Computed values

- hydroxylated α-cristobalite SiO2(101) with 4.9 single silanols per nm², reaction O-HfI3* + NH3 → O-HfI2(NH2)* + HI (co-reactant's ligand exchange; following O-H* + HfI4 → O-HfI3* + HI; the grafted Hf is bonded to one O and one OH of the surface), A = 1.63 nm² per surface cell: r2SCAN+rVV10 net charge of the reacting O atom from Bader analysis of the transition state -1.48 e, net charge of the reacting Hf atom from Bader analysis of the transition state 2.44 e, net charge of the reacting I atom from Bader analysis of the transition state -0.21 e, net charge of the reacting N atom from Bader analysis of the transition state -1.31 e